Simulation summary

At the r²SCAN+SOC level, neutral Zn on the Ag site (next to 9 Ag and 3 Au) in ZnAg$_7$Au$_3$ in P3 (simulation box of 33 atoms) (remark: doubtful) shows an electronic density of states near the Fermi level (within about 0.4 eV) of 0.253 states/eV per atom.
According to SCAN+rVV10, Re replacing Ta (7-fold site) in Ta$_3$B$_4$ in Immm (substitution level 1/15) has an electronic density of states near the Fermi level (within about 0.4 eV) of 0.288 states/eV per atom.